Computed values

MACE-MPA-0 (machine-learned potential) predicts that Zr-site Rh (8-fold site) in Zr₃GeO₈ (I-42m, No. 121) (1/6 substitution) has a substitution energy of 10.39 eV. mBEEF gives Pt-site Sb (11-fold site) in Pt₂Si (P31m, No. 157) (1/18 substitution) (remark: doubtful: it includes the strain energy of another functional's geometry) a substitution energy of 2.37 eV. HSE gives Co-site Al (next to 8 Ga) in Ga₂ZnCo₃ (P4/mmm, No. 123) (1/12 substitution) (remark: doubtful: it includes the strain energy of another functional's geometry) a substitution energy of -1.33 eV. r²SCAN predicts that O-site Br (site 3 of 3) in RuLaBa₂O₆ (P-1, No. 2) (1/18 substitution) (remark: not the ground state) has a substitution energy of 2.79 eV. MACE-MPA-0+D3(BJ) (machine-learned potential) gives N substituting for S in SbSI (C2/m) (1 in 12) a substitution energy of 2.14 eV. MACE-MPA-0 (machine-learned potential) gives As substituting for Te (site 5 of 7) in MgCd5HgTe7 (P1) (1 in 14) a substitution energy of 0.89 eV. GGA-PBEsol predicts that Cu substituting for Ag in AgMnTiS4 (Imma) (1 in 4) has a substitution energy of -0.56 eV. r2SCAN+D3(BJ) gives Bi-site Zr (site 2 of 2) in Bi₃Se₄ (R-3m, No. 166) (1/12 substitution) a substitution energy of -1.84 eV. HSE gives Sc-site Zr in CuIrSc₂ (Fm-3m, No. 225) (1/16 substitution) (remark: doubtful: it includes the strain energy of another functional's geometry) a substitution energy of 0.24 eV. r2SCAN+SOC gives Ga-site Pb (site 2 of 2) in Ga₂In₃P₄As (Cm, No. 8) (1/6 substitution) (remark: doubtful: it includes the strain energy of another functional's geometry) a substitution energy of 1.89 eV. GGA-PBEsol predicts that Te-site I in HfTeH₂ (R3m, No. 160) (1/16 substitution) (remark: doubtful) has a substitution energy of 0.61 eV. HSE gives Hg-site Au (site 2 of 4) in ZnHg₇Te₈ (Amm2, No. 38) (1/14 substitution) a substitution energy of 0.86 eV. PET-OMat-S (machine-learned potential) predicts that Pb substituting for Sc (site 2 of 3) in Sc5GaN6 (C2/m) (1 in 15) has a substitution energy of 7.05 eV. HSE gives Al-site Ga (site 1 of 3) in Al₃In₃NP₅ (P3m1, No. 156) (1/9 substitution) (remark: doubtful: it includes the strain energy of another functional's geometry) a substitution energy of 0.46 eV. PET-OMat-S (machine-learned potential) predicts that Pd-site vanadium (next to 5 Pd and 5 Ti) in Pd₅Ti₃ (P4/mmm, No. 123) (1/20 substitution) has a substitution energy of 1.94 eV. GGA-PBEsol predicts that Mo-site Ta in Mo₂Sn₂S₇Te (Cm, No. 8) (1/6 substitution) has a substitution energy of -1.05 eV. r2SCAN+rVV10 gives Mn-site Ti in MnB (I4₁/amd, No. 141) (1/16 substitution) (remark: doubtful: it includes the strain energy of another functional's geometry) a substitution energy of -0.32 eV. HSE predicts that Bi-site Ir (site 2 of 2) in GeBi₄Te₇ (P-3m1, No. 164) (1/12 substitution) (remark: doubtful: it includes the strain energy of another functional's geometry) has a substitution energy of 0.38 eV. r2SCAN+D3(BJ) predicts that Ge substituting for In in InAl3B2P6 (P1) (1 in 4) has a substitution energy of 0.71 eV. SCAN+rVV10 gives As-site Si (site 1 of 3) in Ni₃IrY₂As₄ (P-4m2, No. 115) (1/16 substitution) (remark: doubtful: it includes the strain energy of another functional's geometry) a substitution energy of -0.22 eV. MACE-MPA-0 (machine-learned potential) predicts that Zn-site Si in chalcopyrite SnZnP₂ (I-42d, No. 122) (1/8 substitution) has a substitution energy of 0.52 eV. HSE gives P substituting for C (site 2 of 8) in Hf3Ta4NbC8 (Cm) (1 in 24) a substitution energy of 1.20 eV. SCAN+rVV10 gives Al-site Ga (site 1 of 3) in Al₅Cu (P4/mmm, No. 123) (1/20 substitution) (remark: doubtful: it includes the strain energy of another functional's geometry) a substitution energy of -0.05 eV. HSE gives Pb substituting for Ge (site 1 of 3) in La2Cu3GaGe4 (P-4m2) (1 in 16) a substitution energy of 0.85 eV.